- silicon carbide (space group F-43m), Si substituting for C at an intrinsic stacking fault (ISF) on (111), q = 0, with respect to the same defect in the bulk: HSE06 on r2SCAN geometries (VASP) (remark: not checked against measurements) site energy at 0.3 Å from the fault center toward the anion face (hexagonal stacking) -0.007 eV, segregation energy in a hexagonally stacked layer 2.2 Å from the fault centre towards the cation face 0.008 eV, E_site (cubic stacking, 2.8 Å from the fault midplane toward the anion face) -0.018 eV
- Ge (space group Fd-3m), B on Ge's site at the intrinsic stacking fault on (111), charge -1, relative to its site in the bulk: HSE06 on r2SCAN geometries (VASP) (remark: not checked against measurements) E_site at d = 0.4 Å from the fault center (hexagonal layer) 0.074 eV, E_site at d = 2.9 Å from the fault center (hexagonal layer) 0.065 eV, E_seg (cubic stacking, 3.7 Å from the fault midplane) 0.014 eV
- GaAs (space group F-43m), interstitial Na at the intrinsic stacking fault on (111), charge +1, relative to its lowest site in the bulk on the polar fault's lower-energy side: PBEsol on rescaled r2SCAN geometries (VASP) (remark: not checked against measurements; uncertain by about 0.005 eV from the potential step across the fault) relative defect energy ΔE at a site with 3 gallium and 3 arsenic neighbours, 1.6 Å from the fault mid-plane on the cation-face side -0.427 eV
- gallium phosphide (space group F-43m), substitutional Sb on the P sublattice at an anti-phase boundary on (110), after lateral translation from the ideal structure, q = 0, ΔE = E(defect at fault) − E(defect in bulk): HSE06 on r2SCAN geometries (VASP) (remark: not checked against measurements; the reference site may not be converged) segregation energy at a site with 1 phosphorus and 3 gallium neighbours, 1.0 Å from the fault centre -0.187 eV, E_seg (2.9 Å from the fault midplane, coordinated by 4 Ga) 0.097 eV
- aluminum (space group Fm-3m), Bi substituting for Al at an intrinsic stacking fault (ISF) on (111), ΔE = E(site) − E(bulk site): RPBE on rescaled r2SCAN geometries (VASP) (remark: not checked against measurements) E_site at d = 1.2 Å from the fault center (hexagonal layer) -0.158 eV, E_seg (cubic stacking, 3.5 Å from the fault midplane) -0.029 eV